First-principles data

crystal; case; method; remark; result
amorphous InGaZnO4 quenched at 270 K/ps; O atom (bonded to 1 In, 1 Ga and 1 Zn at 1.84 to 2.09 Å), quenched sample no. 1, free of defects; r2SCAN with semicore states; "such values missed their lab check; a learned potential made the glass"; quadrupole coupling C_Q of ¹⁷O -5.71 MHz
α-cristobalite SiO2(101) with 4.9 Si-CH3 per nm²; "C atom (in CO; bonded to O, and to C and Si of the surface) of reacted CO (turned into C2H3O (with CH3 from the slab, on Si)), coverage 0.61 per nm²"; r2SCAN ΔSCF on r2SCAN+rVV10 geometries; "its lab check passed, but had no case like this; other products may be lower; less sure, as electrons probably drifted into a level that the hole pulls down"; core-level C 1s binding energy (from the vacuum level of the adsorbate-free surface, calibrated to one measured line) 291.86 eV